DFT results

PBEsol gives neutral Co on the Ge site in ordered CoGe₀.₂₅Si₀.₇₅ [R3] (simulation box of 32 atoms) a mean outward shift of the defect site's first shell of neighbours of -0.027 Å and a largest shift of a host atom of 0.090 Å.
PBE gives a neutral Sn monovacancy in PbSnSTe [R3m] (simulation box of 28 atoms) a mean outward shift of the defect site's first shell of neighbours of 0.078 Å and a largest shift of a host atom of 0.297 Å.
r2SCAN gives a neutral Ga-on-As antisite (site 3 of 6) in InGa2As3 [Pm] (24-atom cell) a mean outward shift of the defect site's first shell of neighbours of -0.004 Å and a largest shift of a host atom of 0.077 Å.
PBE gives a neutral O monovacancy in 2H-GaCuO₂ [P6₃/mmc] (simulation box of 32 atoms) a mean outward shift of the defect site's first shell of neighbours of -0.128 Å and a largest shift of a host atom of 0.386 Å.
LDA gives a neutral Ge monovacancy in ordered Si₀.₅Ge₀.₅ [P3m1] (simulation box of 36 atoms) a mean outward shift of the defect site's first shell of neighbours of -0.307 Å and a largest shift of a host atom of 0.312 Å.
PBE gives a neutral Se monovacancy (site 2 of 3) in ordered ZnS₀.₅Se₀.₅ [P3m1] (simulation box of 36 atoms) a mean outward shift of the defect site's first shell of neighbours of -0.295 Å and a largest shift of a host atom of 0.514 Å.
PBEsol gives a neutral Ga vacancy in In3GaAs4 [Amm2] (32-atom cell) a mean outward shift of the defect site's first shell of neighbours of -0.240 Å and a largest shift of a host atom of 0.327 Å.
PBE predicts that a neutral Si vacancy (site 2 of 2) in R8 Si [R-3] (32-atom cell) has a mean outward shift of the defect site's first shell of neighbours of -0.387 Å and a largest shift of a host atom of 1.155 Å.
PBEsol gives neutral Na on the Ag site in NaAgClBr [R3m] (simulation box of 28 atoms) a mean outward shift of the defect site's first shell of neighbours of 0.045 Å and a largest shift of a host atom of 0.060 Å.
PBEsol gives neutral Ti on the Co site (site 1 of 3) in MgTiCo₆C₂ [P4/mmm] (simulation box of 40 atoms) a mean outward shift of the defect site's first shell of neighbours of 0.075 Å and a largest shift of a host atom of 0.087 Å.
PBE+D3(BJ) predicts that a neutral S monovacancy in beta-gallium monosulfide [P6₃/mmc] (+0.8% biaxial strain in the (0001) plane, 32-atom supercell) has a mean outward shift of the defect site's first shell of neighbours of -0.176 Å and a largest shift of a host atom of 0.179 Å.
PBEsol gives a neutral Si monovacancy (site 2 of 4) in ordered Ge₀.₆Si₀.₄ [Cm] (simulation box of 30 atoms) a mean outward shift of the defect site's first shell of neighbours of -0.323 Å and a largest shift of a host atom of 0.343 Å.